We ran r2SCAN + SOC on C₈H₁₀Cl₃PTi (No. 2) and found that its spin splitting of the valence band is 0.00 meV, its k-linear spin-splitting coefficient of the valence band is 0.00 eV Å, its spin-splitting energy ΔE (CB) is 0.00 meV and its coefficient α of the linear-in-k spin splitting in the conduction band is 0.00 eV Å.